## AgMg₃PdVO₄(PO₄)₂(110) surface (C2/c), slab: large
the study of adsorption in HSE06 (starting from r²SCAN+rVV10's structures) results
adsorption energy of CO by HSE06: -0.87 eV

## KBa₃Zn₃Al₂Si₁₈ (P23)
r2SCAN meta-GGA results
volume: 21.4 Å³ per atom